Calculated properties

We ran DD-r2SCAN on Ca on Ga's site in beta-Ga2O3 [C2/m] (on the Ga site with 6 O neighbours at a mean 2.00 Å, net spin 2 μB at charge +1 and 1 μB at charge 0, in a metastable form at charge 0) and found that its mass-weighted displacement ΔQ between the charge states (+1/0) is 2.85 amu^½ Å and its largest displacement of an atom between the charge states (+1/0) is 0.23 Å.
We ran HSE06 on N_O in cubic Y2O3 (net spin moment: 1 μB for charge +2, 0 μB for charge +1) (remark: one charge is never the lowest (negative U); the spin is unsure) and found that its mass-weighted displacement ΔQ between the charge states (+2/+1) is 2.24 amu^½ Å and its largest displacement of an atom between the charge states (+2/+1) is 0.11 Å.
We ran HISS on the V_C–H_i complex in diamond (C) (net spin moment: 2 μB for charge -1, 1 μB for charge -2) and found that its mass-weighted displacement ΔQ between the charge states (-1/-2) is 0.38 amu^½ Å and its largest displacement of an atom between the charge states (-1/-2) is 0.07 Å.
We ran HISS on the Cl_C–H_i complex in 4H-SiC (C site with quasi-cubic stacking, spin magnetic moments of 1 μB in the +1 charge state and 0 μB in the 0 charge state, with the 0 state in a metastable atomic configuration) (remark: depends on the cell's size) and found that its mass-weighted displacement ΔQ between the charge states (+1/0) is 1.10 amu^½ Å and its largest displacement of an atom between the charge states (+1/0) is 0.14 Å.
We ran r²SCAN on C on O's site next to a vacancy of O in α-Al2O3 [R-3c] (net spin 1 μB at charge -1 and 0 μB at charge -2, in a metastable form at charge -1) and found that its mass-weighted displacement ΔQ between the charge states (-1/-2) is 1.59 amu^½ Å and its largest displacement of an atom between the charge states (-1/-2) is 0.16 Å.
When the Ti_Hf–V_O complex in m-HfO2 (at the O site with 3 Hf neighbors (average distance 2.08 Å), spin moment 1 μB in the +1 charge state and 2 μB in the 0 charge state) is calculated with r²SCAN (remark: the spin is unsure), the mass-weighted displacement ΔQ between the charge states (+1/0) is 2.19 amu^½ Å and the largest displacement of an atom between the charge states (+1/0) is 0.14 Å.
When Ir_Zn in wurtzite ZnO [P63mc] (net spin moment: 2 μB for charge +1, 3 μB for charge 0) is calculated with HSE06, the mass-weighted displacement ΔQ between the charge states (+1/0) is 8.34 amu^½ Å and the largest displacement of an atom between the charge states (+1/0) is 0.84 Å.
We ran DD-r2SCAN on the Te_As–V_Ga complex in zinc-blende GaAs [F-43m] (net spin moment: 1 μB for charge -1, 0 μB for charge -2) and found that its mass-weighted displacement ΔQ between the charge states (-1/-2) is 3.23 amu^½ Å and its largest displacement of an atom between the charge states (-1/-2) is 0.24 Å.
We ran HSE06 on Ir_Si in diamond cubic Si [Fd-3m] (net spin moment: 0 μB for charge +1, 1 μB for charge 0) and found that its mass-weighted displacement ΔQ between the charge states (+1/0) is 2.25 amu^½ Å and its largest displacement of an atom between the charge states (+1/0) is 0.13 Å.
When Tc on Si's site in β-Si3N4 [P63/m] (net spin 2 μB at charge +1 and 1 μB at charge 0) is calculated with DD-r2SCAN, the mass-weighted displacement ΔQ between the charge states (+1/0) is 1.13 amu^½ Å and the largest displacement of an atom between the charge states (+1/0) is 0.09 Å.
We ran DD-r2SCAN on the Mg_Ga–V_Ga complex in wurtzite GaN (total spin moment of 2 μB in the 0 charge state and 3 μB in the -1 charge state, with a metastable structure in the 0 charge state) (remark: may be a broken-symmetry spin state; the spin is unsure) and found that its mass-weighted displacement ΔQ between the charge states (0/-1) is 1.82 amu^½ Å and its largest displacement of an atom between the charge states (0/-1) is 0.17 Å.
We ran DD-r2SCAN on Ti_La in hexagonal La2O3 [P-3m1] (net spin moment: 0 μB for charge -1, 1 μB for charge -2) (remark: the spin is unsure; a lower electronic state was found) and found that its mass-weighted displacement ΔQ between the charge states (-1/-2) is 2.81 amu^½ Å and its largest displacement of an atom between the charge states (-1/-2) is 0.32 Å.
We ran DD-r2SCAN on the Mg_Si–Li_i complex in alpha-quartz SiO2 (net spin moment: 1 μB for charge 0, 0 μB for charge -1) and found that its mass-weighted displacement ΔQ between the charge states (0/-1) is 2.14 amu^½ Å and its largest displacement of an atom between the charge states (0/-1) is 0.19 Å.
When Ag_In in cubic In2O3 (on In bonded to 6 O at 2.19 Å on average, magnetization 1 μB per cell at charge +1 and 0 μB per cell at charge 0, not the lowest-energy form at charge +1) is calculated with HISS, the mass-weighted displacement ΔQ between the charge states (+1/0) is 2.75 amu^½ Å and the largest displacement of an atom between the charge states (+1/0) is 0.15 Å.